With r2SCAN, we obtain for the B interstitial (B_{i}) in Ta2N in P-31m, #162 (alternative local-minimum site for B (6 Ta, 1 N neighbours, host N displaced off lattice), 2.09 Å from the nearest ideal Ta position) a smallest ħω of the three localized B modes in a rigid host lattice of 90 meV, a B vibrational energy ħω (middle of three modes, frozen host lattice) of 90 meV and a highest of the three localised-mode energies of boron (frozen host) of 93 meV.